DFT results

- K₂HfTe₃O₁₂ (space group R3̄m): r2SCAN shifted to the HSE06 gap onset of direct absorption at 1 per μm 4.23 eV, calculated onset above band gap 0.76 eV, onset of direct absorption at 10 per μm 4.79 eV, direct absorption at 589 nm 0.00 per μm, efficiency of an ideal solar cell 0.5 μm thick by direct absorption 0.0 %
- Ni₂In₂Ga (space group Immm): r2SCAN meta-GGA shear modulus 51.3 GPa, Young's modulus 134 GPa, Poisson ratio 0.31, density 8.68 g/cm³, hydrostatic bulk modulus 114 GPa, universal anisotropy index 0.24
- Hf₃Zr₂Sn₂ (space group C2/m): r2SCAN meta-GGA permittivity at 633 nm (ε1) 0.61, permittivity at 633 nm (ε2) 21
- melilite-type Sr₂MgGe₂O₇: HSE06 hybrid DFT calculated least direct gap 5.58 eV, calculated band gap with spin-orbit coupling 5.49 eV
- KLiPdF₅ (space group C2/c): r2SCAN shifted to the HSE06 gap calculated onset above band gap 0.09 eV, onset of direct absorption at 10 per μm 2.89 eV, direct absorption at 589 nm 0.00 per μm, efficiency of an ideal solar cell 0.5 μm thick by direct absorption 9.2 %
- Ag₅Ga₄ (space group Immm): r2SCAN meta-GGA interband ε2 (3 eV) 8.4, interband ε2 (5 eV) 3.6
- BaGa₂Br₈ (space group P2/c): r2SCAN+rVV10 mean Bader basin volume (Ba) 27.7 Å³, mean Bader basin volume (Ga) 12.5 Å³, mean Bader basin volume (Br) 39.6 Å³
- Na₂AuNpO₆ (space group C2/m): HSE06 hybrid DFT calculated least direct gap 2.21 eV, calculated band gap with spin-orbit coupling 2.08 eV, calculated least direct gap with spin-orbit coupling 2.12 eV
- NbMo (space group Imma): r2SCAN meta-GGA mean Bader basin volume (Nb) 15.5 Å³, mean Bader basin volume (Mo) 17.9 Å³
- NaGaTeSe (space group Cc): r2SCAN+rVV10 nearest neighbours (Ga–Se) 2.40 Å, nearest neighbours (Ga–Te) 2.61 Å, nearest neighbours (Na–Se) 2.89 Å
- Sr₂HTeF (space group I4̄m2): r2SCAN meta-GGA electron mass (in the ab plane) 0.81 m_e, electron mass (along c) 0.46 m_e
- IrNb₃Te₆ (space group P6₃22): r2SCAN meta-GGA mean Bader basin volume (Ir) 19.8 Å³, mean Bader basin volume (Nb) 16.4 Å³, mean Bader basin volume (Te) 28.9 Å³